First-principles data

gaseous RhH(PH2)Cl3 by ωB97X-D3(BJ) (remark: a ground state's spin is unsure; a species has a lower, rearranged form) => total dipole moment 4.19 D